According to BEEF-vdW on rev-vdW-DF2 geometries, an ordered monolayer of the thiol C11H25NS (R-SH → RS* + H*, R = 11-aminoundecyl, H* on a surface anion) on clean monoclinic HfO₂(1̄11) (remark: not checked against measurements; a small difference, which magnifies errors; at one density or more, protons moved, so the layer isn't quite the equation's product) has a reaction energy per added molecule (on going from 2.29 to 4.58 per nm², negative if favourable) of -0.8 eV.

At the rev-vdW-DF2 level, an ordered monolayer of the thiol C6H6S (R-SH → RS* + ½ H2, R = phenyl) on (100) face of bare copper (remark: not checked against measurements; without the metal adatoms that real thiolates bind; a small difference, which magnifies errors) shows a reaction energy per added molecule (on going from 3.94 to 4.51 per nm², negative if favourable) of -1.5 eV and a reaction energy per added molecule (on going from 4.51 to 5.26 per nm², negative if favourable) of -1.3 eV.

At the rev-vdW-DF2//r2SCAN+rVV10 level, an inhibitor layer of tris(dimethylamino)(methyl)silane (bound by SiMe(NMe2)3 + H* → SiC5H15N2* + C2H7N) on methylated amorphous SiO2 (a model of SiOCH), with 2.8 Si-CH3 and 1.4 OH per nm² (1.45 nm² cell) (remark: r2SCAN+rVV10 missed its lab check on layers' densities and losses; another form might fill its gaps; one patch of a glass that a learned potential made; the slab may have a lower form) shows a reaction energy per added molecule (from 0 to 0.7 per nm²) of -1.09 eV and a reaction energy per added molecule (from 0.7 to 1.4 per nm²) of 0.30 eV.

At the optB88-vdW on rev-vdW-DF2 geometries level, an ordered monolayer of the alcohol C12H26O (R-OH → RO* + ½ H2, R = dodecyl) on (110) face of bare tungsten (remark: not checked against measurements; a small difference, which magnifies errors) shows a reaction energy per added molecule (on going from 3.54 to 4.04 per nm², negative if favourable) of -2.7 eV and a reaction energy per added molecule (on going from 4.04 to 4.72 per nm², negative if favourable) of -2.7 eV.

At the BEEF-vdW on rev-vdW-DF2 geometries level, an ordered monolayer of the sulfonic acid C8H18O3S (R-SO3H → RSO3* + H*, R = octyl, H* on a surface anion) on bare (0001) surface of α-Al₂O₃ (remark: not checked against measurements; a small difference, which magnifies errors) shows a reaction energy per added molecule (on going from 2.56 to 3.41 per nm², negative if favourable) of -3.1 eV and a reaction energy per added molecule (on going from 3.41 to 5.11 per nm², negative if favourable) of -0.7 eV.

According to BEEF-vdW on rev-vdW-DF2 geometries, an ordered monolayer of the amine C6H7N (R-NH2 → RNH2*, R = phenyl) on bare Ru(0001) (remark: not checked against measurements; a small difference, which magnifies errors; at one density or more, not every molecule is bonded to the surface) has a reaction energy per added molecule (on going from 3.97 to 4.54 per nm², negative if favourable) of -0.3 eV.

At the r2SCAN+rVV10 on rev-vdW-DF2 geometries level, an ordered monolayer of the carboxylic acid C7H6O2 (R-COOH → RCOO* + ½ H2, R = phenyl) on (110) face of bare molybdenum (remark: not checked against measurements; a small difference, which magnifies errors; at one density or more, a carboxylate has bent over, and binds through its carbon too) shows a reaction energy per added molecule (on going from 3.58 to 4.09 per nm², negative if favourable) of -2.1 eV and a reaction energy per added molecule (on going from 4.09 to 4.77 per nm², negative if favourable) of -2.2 eV.